DFT results

TASK run on near-interface oxygen vacancy in a-Y₂O₃/a-SiO₂, 4.3 Å into the amorphous SiO2 from interface 1, at a site bonded to 2 Si (remark: one site in one model; not converged with the cell's size; the same calculation in HSE06 missed its lab check) finished: thermodynamic charge-state transition energy (+2/0) measured from the valence band top of amorphous Y₂O₃ = 1.27 eV